Task: estimate the PBEsol result for ordered In$_{0.5}$Al$_{0.5}$N (space group Cm) (-1.2% (100) biaxial strain).
Answer: strain energy 4.170 meV/atom and average in-plane stress (tensile positive) -4.044 GPa